Calculated properties

SrPd2ZnAl in I-4m2 / r²SCAN+D3(BJ)-ATM / average volume per atom 19.7 Å^3/atom
MgPb4Se5 in C2/m / DFT (r2SCAN) / average volume per atom 27.8 Å^3/atom
Ca2N2S in C2/c / PET-MAD-S 1.6 (machine-learned potential) / average volume per atom 17.6 Å^3/atom
rhombohedral intermetallic PdAuBi6 in No. 148 / PET-OMAD-S (machine-learned potential) / average volume per atom 27.6 Å^3/atom
tetragonal Mn4Ir2Co4CuAuAl4 in No. 121 / DFT (r2SCAN) / average volume per atom 13.1 Å^3/atom
TiTe4 in P4/mcc / DFT (PBEsol) / average volume per atom 27.7 Å^3/atom
trigonal Cd6S2Se3Te in No. 157 / DFT (PBEsol) / average volume per atom 27.8 Å^3/atom
monoclinic intermetallic SrAu3Sn2 in No. 12 / PET-MAD-S 1.6 (machine-learned potential) / average volume per atom 23.3 Å^3/atom
orthorhombic ordered Ba0.5Sr1.5ZrS2Te2 in No. 38 / DFT (r2SCAN) / average volume per atom 30.5 Å^3/atom
Fe10CoNi in P-1 / DFT (r2SCAN) / average volume per atom 11.6 Å^3/atom
orthorhombic Cs2CaSe2 (cesium calcium selenide) in No. 72 / PET-OMAD-S (machine-learned potential) / average volume per atom 40.5 Å^3/atom
PbCdSn2S4 in Imma / DFT (PBEsol) / average volume per atom 23.2 Å^3/atom
tetragonal intermetallic Fe4Co5 in No. 139 / PET-OMat-S (machine-learned potential) / average volume per atom 11.4 Å^3/atom
MgLaRhSi2 in F222 / MACE-MPA-0 (machine-learned potential) / average volume per atom 19.0 Å^3/atom
monoclinic ordered AlP0.25Sb0.75 in No. 8 / DFT (PBEsol) / average volume per atom 26.8 Å^3/atom
orthorhombic intermetallic TaNi3Pd3Al in No. 42 / DFT (PBEsol) / average volume per atom 13.1 Å^3/atom